DFT results

According to PBE, rhombohedral Sc2AlTiO6 in R32 has a density of 3.644 g/cm³, a mean distance to the nearest neighbour of 1.874 Å, a lattice constant a of 5.338 Å, a lattice constant c of 14.44 Å and a mean distance from the Al site to its 3 nearest neighbours of 1.745 Å.
At the PBEsol level, trigonal InAgNi in P3m1 shows a density of 9.801 g/cm³, a mean distance to the nearest neighbour of 2.578 Å, a lattice constant a of 4.422 Å, a lattice constant c of 11.26 Å and a mean distance from the Ag site to its 14 nearest neighbours of 2.995 Å.